First-principles data

With HSE06 + spin-orbit coupling, we obtain for the In0.875Al0.125As0.0625Sb0.9375/InSb heterojunction on InSb(110) a conduction band offset E_c(second layer) − E_c(first layer) of 0.044 eV, a valence band offset E_v(first layer) − E_v(second layer) of -0.034 eV, a calculated bandgap of the first layer of 0.068 eV and a calculated bandgap of the second layer of 0.077 eV.

Calculations on CuPd(110) on AlF3(11−20) (rhombohedral trifluoride structure) with r2SCAN+rVV10 with HSE06 band edges yield an n-type Schottky barrier height of 1.73 eV.

With r2SCAN+rVV10, we obtain for the cubic Nb3Sn(111)/hexagonal CaAgAs(10-10) interface (remark: this method failed a lab check: work of separation) a work of separation of 2.62 J m⁻².

With HSE06, we obtain for Ge_Si at the Sc3Si5(11-20)/Si(001) interface (1.12×10¹⁴ per cm²) (remark: an idealized interface; the same calculation in r2SCAN failed its lab check) an energy change on moving the impurity from bulk silicon to the interface of -0.21 eV, an energy of segregation to the interface from within Sc3Si5 of -0.16 eV, an E(impurity in Sc3Si5) − E(impurity in Si) of -0.05 eV and an n-SBH shift relative to the undoped interface of 0.02 eV.

Calculations on the orthorhombic PtGe(101)/trigonal Ge2Sb2Te5(0001) interface with r2SCAN+rVV10 with HSE06 band edges (remark: this method failed a lab check: a barrier's change between two metals on one substrate) yield an n-type Schottky barrier height of 0.07 eV and a p-type Schottky barrier height of 0.26 eV.

With r2SCAN+rVV10, we obtain for a vertical GeH/antimonene heterostructure of monolayers a binding energy between the layers of 7.67 meV/Å², an interlayer distance d of 2.878 Å and an interface dipole barrier of -0.024 eV.

With r2SCAN+rVV10, we obtain for the tetragonal TiAlN2(001) [rock salt (100)]/cubic SrTiO3(100) interface (remark: this method failed a lab check: work of separation) a work of separation of 2.17 J m⁻².

With r2SCAN with HSE06 band edges, we obtain for the AlGaSb2(001)/CrSi interface (remark: this method failed a lab check: a barrier's change between two contacts on one III–V crystal; this method failed a lab check: a barrier's change between two nitrides or other such compounds on Si or Ge) an n-type Schottky barrier height of 0.16 eV and a p-type Schottky barrier height of 0.69 eV.

Calculations on the orthorhombic ZrSi(010)/tetragonal Ba2ZnN2(001) interface with r2SCAN+rVV10 (remark: this method failed a lab check: work of separation) yield a work of separation of 0.86 J m⁻².

With r2SCAN+rVV10 with HSE06 band edges, we obtain for F-43m SiGe(110) on F-43m InAs(110) a valence band offset E_v(film) − E_v(substrate) of 0.92 eV and a conduction band offset E_c(film) − E_c(substrate) of 1.64 eV.

Calculations on AlAs0.875P0.125/GaAs on GaAs(110) with HSE06 + spin-orbit coupling yield a conduction band offset E_c(second layer) − E_c(first layer) of -0.051 eV, a valence band offset E_v(first layer) − E_v(second layer) of -0.631 eV, a calculated bandgap of the first layer of 1.987 eV and a calculated bandgap of the second layer of 1.304 eV.

Calculations on Bi(0001) on tetragonal zirconia-type ZrO2(001) with r2SCAN+rVV10 yield an equilibrium interfacial distance d_0 of 2.57 Å.